According to rev-vdW-DF2, a 2D slab of ordered NiCl$_{1.5}$Br$_{0.5}$ (#12) (layer count 1) has a cleavage energy of 0.23 J m-2.